Simulation summary

Crystal  System  Functional  Remark  Dopant-induced shift of the electron Schottky barrier [eV]
Pt substituting for Mo at the MoSi2(001)/Si(110) interface  0.8×10¹⁴ atoms/cm²  r2SCAN meta-GGA  an idealized interface; this method failed its lab check  0.00
B_Ge at the TiGe2(010)/Ge(001) interface  1.24×10¹⁴ atoms/cm²  HSE06 hybrid DFT  another sort of site lies lower; an idealized interface; the same calculation in r2SCAN failed its lab check  -0.02
interfacial Cl interstitial, MoSi2(110) on Si(111)  1.95×10¹⁴ atoms/cm²  HSE06 hybrid DFT  another sort of site lies lower; a nearly equal site gives another shift; a lone dopant may differ; an idealized interface; the same calculation in r2SCAN failed its lab check  0.11
PtSi(001)/Si(001) interface with B substituted for Si  0.84×10¹⁴ atoms/cm²  r2SCAN meta-GGA  another sort of site lies lower; the Fermi level reaches a band edge; an idealized interface; this method failed its lab check  0.01
In-for-Ga substitution at the Pd/GaN interface, Pd(001) on GaN(0001)  1.42×10¹⁴ atoms/cm²  HSE06 hybrid DFT  a coarse k-mesh; an idealized interface; the same calculation in r2SCAN failed its lab check on Si and Ge  0.13
interfacial Cl interstitial, NiGe(101) on Ge(111)  1.79×10¹⁴ atoms/cm²  HSE06 hybrid DFT  another sort of site lies lower; a coarse k-mesh; a lone dopant may differ; an idealized interface; the same calculation in r2SCAN failed its lab check  0.15
interfacial Si occupying an Ga-or-In site in the TiN(001)/In0.5Ga0.5As(001) contact  1.44×10¹⁴ atoms/cm²  HSE06 hybrid DFT  a nearly equal site gives another shift; the Fermi level reaches a band edge; a coarse k-mesh; an idealized interface; the same calculation in r2SCAN failed its lab check on Si and Ge  0.02
Te_Si at the MoSi2(110)/Si(111) interface  0.49×10¹⁴ atoms/cm²  r2SCAN meta-GGA  an idealized interface; this method failed its lab check  -0.09